First-principles data

Calculations on Au3BaSi (Pm-3m, no. 221) with r²SCAN+D4 (remark: doubtful: it includes the strain energy of another functional's geometry) yield an E − E(I4mm) of 64.58 meV per atom.